DFT results

We ran r2SCAN+rVV10 on the ligand transfer F* + AlH(CH3)2 → H* + AlF(CH3)2, which hands H to a top In atom (originally bonded to 3 O and 3 F) on fluorinated (111) surface of cubic bixbyite In<sub>2</sub>O<sub>3</sub>, 3.4 F atoms/nm² (cell area 1.78 nm²) (remark: not checked against measurements) and found that its reaction energy (from the separated reactants to the separated products) is -0.29 eV, its reaction energy (from the separated reactants to the adsorbed products, before desorption) is -1.74 eV and its desorption energy of the gaseous product is 1.45 eV.

We ran HISS on a Si vacancy near the interface of SiO2 on relaxed Si0.25Ge0.75(001) (2.4 Å into the Si0.25Ge0.75 from interface 1, at a site bonded to 2 Ge + 2 Si) (remark: one site in one model; shallow levels aren't counted; includes a wider rearrangement of the stack) and found that its stable charge with the Fermi level at the VBM of Si0.25Ge0.75 is 0.00 e and its stable charge with the Fermi level at the CBM of Si0.25Ge0.75 is -2 e.

We ran RPBE//rev-vdW-DF2 on the reaction PtCl2(CO)2* → PtCl2(CO)* + CO* on Si-terminated PtSi(011) (axes b < a < c) precovered with 17.7 Pt per nm² (1.58 nm² cell) (remark: the surface itself rearranges; an adsorbed state may be short-lived) and found that its activation barrier from the adsorbed reactant is 0.01 eV.

When aqueous-phase scission of the indium–oxygen bond in InCl<sub>2</sub>(H<sub>2</sub>O)-OIn(OH)<sub>2</sub>(H<sub>2</sub>O) (a molecular model for In<sub>2</sub>O<sub>3</sub>) by the OH⁻ ion (microsolvated by 3 additional H2O, c(etchant) = 1 mol/L, bond hydrolysis) is calculated with ωB97M-V/SMD//B3LYP-D4 (remark: this method missed its lab check; includes the metal's uptake of water; the metal may hold too few waters; forms with a further bridge, which can be much lower, were left out), the Gibbs energy of the reactant complex relative to the separated reactants (25 °C) is -79.8 kJ/mol, the Gibbs energy of the transition state relative to the separated reactants (In-O breaks, 25 °C) is -51.0 kJ/mol and the Gibbs energy of the product complex relative to the separated reactants (25 °C) is -57.9 kJ/mol.

We ran rev-vdW-DF2 on the band of the C-H stretch of CH3 bonded to three Ru (the higher in wavenumber of 2 such; one mode per cell) at the reacting site after the step AlMe3 → AlMe2* + Me* on O/Ru(0001) at θ = 1/4 ML, hcp hollow sites, (2×2) (simulation cell of 1.0 nm²) (remark: the product may have lower forms) and found that its mean length of the stretching bonds is 1.106 Å.

We ran PBEsol ΔSCF on r2SCAN+rVV10 geometries on a surface Ti atom (bonded to 8 Si, and to O of the adsorbate; 0.1 Å above the adsorbate-free surface's top heavy atom; one of 2 alike) beside intact adsorbed Si(OEt)4 on bare TiSi<sub>2</sub> (001) substrate (C54 phase) (0.64 nm⁻² coverage) (remark: its lab check passed, but had no case like this; the thin slab distorts; the surface is metastable, as it has a lower form; its calibration, in a metal, may not carry over) and found that its core-level Ti 2p3/2 binding energy (from the Fermi level, calibrated to one measured line) is 454.14 eV.

When an O atom (bonded to 1 Ga and 3 Zn; 3.58 Å from the defect) at an O vacancy (charge +2; the missing O was bonded to 4 Zn; nearest metals Zn at 2.2 Å, Zn at 2.6 Å, Zn at 2.8 Å, Ga at 3.1 Å and Zn at 3.3 Å) in Ga-Zn-O in the amorphous phase (Ga:Zn at. ratio 1:2) is calculated with HSE06 on r2SCAN geometries (remark: such values missed their lab check; a learned potential made the glass; includes a lasting rearrangement of the glass), the quadrupole coupling C_Q of ¹⁷O is 2.19 MHz.

We ran HSE06 on r2SCAN geometries on an O atom (bonded to 4 Zn at 1.88 to 2.26 Å) in amorphous indium gallium zinc oxide with an atomic ratio of In:Ga:Zn = 5:1:6 (pristine, quenched model 5) (remark: such values missed their lab check; a learned potential made the glass) and found that its quadrupole coupling C_Q of ¹⁷O is 2.49 MHz.

When tetragonal SrTiO<sub>3</sub>(001) with a SrO top layer, originally bare, after O-to-F substitution of 9.9 O per nm² at 2 F per replaced O (cell area 1.21 nm²) is calculated with r2SCAN+rVV10 (remark: a rebuilt layer, which a real surface needn't reach), the mean Bader charge (added F bonded to 3 Sr) is -0.86 e and the mean F-Sr bond length (added F bonded to 3 Sr) is 2.484 Å.

When B_i at the Σ5 (310)[001] STGB in fcc Cu (one B per 0.20 nm² of grain boundary, 0 K tensile test along the boundary normal without Poisson contraction, 40-site bicrystal, smallest width 3.6 Å, boundary separation 12 Å, strain referenced to the pristine bicrystal length, tensile positive) is calculated with RPBE (remark: not fully relaxed), the normal stress (at 19.5% strain) is 10.0 GPa and the normal stress (at 21% strain) is 10.1 GPa.

When carbon at the oxygen position neighboring carbon at the oxygen position in α-Al<sub>2</sub>O<sub>3</sub> (charge +1, C1 symmetry, local vibrational mode: the only one, mainly a stretch of C-C) is calculated with r²SCAN (remark: its lab check passed, but had no case like this), the harmonic wavenumber is 1529 cm-1 and the harmonic wavenumber (¹³C in place of ¹²C at both of the defect's C) is 1469 cm-1.

When an H atom (neighbours Ga at 1.62 Å (which has 3 O), Ga at 1.88 Å (4 O); nearest O at 2.54 and 2.65 Å) at an O vacancy holding one H (charge 0; as H on metal; the missing O was bonded to 3 Ga and 1 Zn; nearest metals Ga at 1.7 Å, Ga at 1.9 Å, Ga at 2.5 Å, Zn at 2.7 Å and Ga at 3.6 Å) in amorphous indium gallium zinc oxide with an atomic ratio of In:Ga:Zn = 1:4:1 is calculated with HSE06 on r2SCAN geometries (remark: a learned potential made the glass; it may ionize in a larger cell; this form is never the stable one in HSE06), the net s spin on the atom (in its PAW sphere) is 0.002 electrons.